{"formula": "ordered In0.2Ga0.8P", "sg": "I-4m2", "xc": "v2-sregTM", "calculated band-gap energy [eV]": 1.56}
{"formula": "Bi-Pd compound Bi2Pd", "sg": "Fm-3m", "measured": "Bi2Pd (phase not stated): band gap 0 eV (a metal, no gap)", "xc": "HSE06", "calculated band-gap energy [eV]": 0.00}
{"formula": "Zr3C2N", "sg": "P-3m1", "xc": "optB86b-vdW", "calculated band-gap energy [eV]": 0.00}
{"formula": "CaThF6", "sg": "Fm-3m", "xc": "HSE06", "calculated band-gap energy [eV]": 8.89}
{"formula": "Ba3Sr4O7", "sg": "Immm", "case": "-1.2% uniaxial strain along [001]", "xc": "r2SCAN+SOC", "calculated band-gap energy [eV]": 2.82}
{"formula": "Ag2GeTe2Se", "sg": "Cmc2_1", "case": "in the unit cell of Ag2GeTe2S", "xc": "HSE06", "calculated band-gap energy [eV]": 0.84}
{"formula": "Mg-Ni-Ga compound MgNi2Ga", "sg": "P4/mmm", "xc": "BLYP", "calculated band-gap energy [eV]": 0.00}
{"formula": "ordered CdS0.5Se0.5", "sg": "P-4m2", "case": "(110) plane strained biaxially by +4.5%, remaining dimensions unchanged", "xc": "B3LYP", "calculated band-gap energy [eV]": 1.57}
{"formula": "tin carbide Sn7C", "sg": "Amm2", "xc": "HSE06", "calculated band-gap energy [eV]": 0.00}
{"formula": "hawleyite (cadmium sulfide)", "case": "uniaxial strain ∥ [001]: -2%", "measured": "unstrained CdS (sphalerite, F-43m): band gap 2.42 eV (298 K)", "xc": "HISS", "calculated band-gap energy [eV]": 2.52}
{"formula": "Mg-Nb-Pd-Au compound Mg4Nb2Pd3Au3", "sg": "I4/mmm", "xc": "HSE06", "calculated band-gap energy [eV]": 0.00}
{"formula": "silver bismuth fluoride AgBiF4", "sg": "I4_1/amd", "case": "(001) plane strained biaxially by +2.4%, remaining dimensions unchanged", "xc": "HSE06", "calculated band-gap energy [eV]": 5.03}
{"formula": "Ba-Ga-Al compound BaGa3Al4", "sg": "P4/mmm", "xc": "LDA", "calculated band-gap energy [eV]": 0.00}
{"formula": "V2Fe", "sg": "P-3m1", "case": "at 5 GPa", "xc": "r2SCAN", "calculated band-gap energy [eV]": 0.00}
{"formula": "silicon tetrachloride", "sg": "I-42m", "xc": "LDA", "calculated band-gap energy [eV]": 5.18}
{"formula": "titanium copper germanide TiCuGe", "sg": "P-62m", "xc": "LAK", "calculated band-gap energy [eV]": 0.00}